We ran RPBE on rescaled r²SCAN geometries on the substitutional Cu-P pair (both on Mo sites) in Mo (space group Im-3m, no. 229) (108-site supercell) (remark: not checked against measurements; may not be converged with the k-mesh; only an order of magnitude, with no vibrational entropy) and found that its base-10 logarithm of the mass-action constant for pair formation at 100 °C (dilute solution, concentrations per host atom) is 2.6 and its base-10 logarithm of the mass-action constant for pair formation at 400 °C (dilute solution, concentrations per host atom) is 1.9.
When the Ti_Al–O_Ni pair with O off-center in NiAl (space group Pm-3m, no. 221) (CsCl type structure, 108-site supercell) is calculated with PBEsol on rescaled r²SCAN geometries (remark: not checked against measurements; may include binding to the vacancy beside O; only an order of magnitude, with no vibrational entropy), the base-10 logarithm of the mass-action constant for pair formation at 100 °C (dilute solution, concentrations per host atom) is 8.0 and the base-10 logarithm of the mass-action constant for pair formation at 400 °C (dilute solution, concentrations per host atom) is 4.8.